{"compound": "O-deficient site (V_O) with added N close to the a-Al₂O₃/a-InGa₃Zn₂O₈ interface", "system": "0.7 Å into the a-Al₂O₃ from interface 1", "method": "HISS", "remark": "one site in one model; the same calculation in HSE06 missed its lab check", "Et − Ev (0/-1), a-InGa₃Zn₂O₈ [eV]": 2.78}